hybrid DFT (HSE06) gives the TiGeN$_2$O(010) surface (Cc) (6.0 Å thin film) a computed energy band gap of 3.17 eV.
hybrid DFT (HSE06) predicts that Ga$_2$IrSc (Cmcm) (remark: doubtful: it includes the strain energy of another functional's geometry) has an E$_f$ of -0.85 eV per atom.
DFT-LDA predicts that Bi substituting for Te (site 3 of 3) in In2Sb2Se3Te3 (P1) (1 in 9) has an electronic density of states near the Fermi level (within about 0.4 eV) of 0.313 states/eV per atom.
DFT (PBEsol) predicts that the GaSc$_4$GeC$_2$(11-20) surface (P-6m2) (8.2 Å thin film) has a specific surface energy of 1.48 J m-2.
r²SCAN+rVV10 gives a neutral missing Pd atom ($\mathrm{v_{Pd}}$) (site 3 of 5) in CuPd$_{14}$Mn (P4/mmm) (32-atom supercell, referenced to the pure elements) a defect formation energy of 1.61 eV.
hybrid DFT (HSE06) predicts that CaGaAsO (P63mc) has an average volume per atom of 19.0 Å³ per atom.
hybrid DFT (HSE06) predicts that a slab model of the (010) surface of YbNi (thickness ≈ 10 Å, Pt substituted for the outermost Ni) (remark: doubtful: this k-mesh is coarse for a metal) has a work function φ of 3.48 eV.
hybrid DFT (HSE06) gives a neutral In vacancy in Zr2Pd2Ag2InAl (P-4m2) (32-atom cell, from the pure elements) (remark: doubtful: it includes the strain energy of another functional's geometry) a defect formation energy of 3.05 eV.
hybrid DFT (HSE06) predicts that a Ru atom occupying a Ti lattice site ($\mathrm{Ru_{Ti}}$) in PdTiGe (P31m) (1/9 substitution) has an electronic density of states near the Fermi level (within about 0.4 eV) of 0.438 states/eV per atom.
hybrid DFT (HSE06) gives the Al$_3$InP$_2$Sb$_2$(11-20) surface (R3m) (10.5 Å thin film) a computed energy band gap of 1.28 eV.
DFT (r2SCAN) predicts that the Rb$_4$CsF$_5$(100) surface (C2/m) (5.8 Å thin film) has an EA of 0.95 eV.
DFT (PBEsol) gives Mg2PbSiP4 (I-4) an average volume per atom of 23.4 Å³ per atom.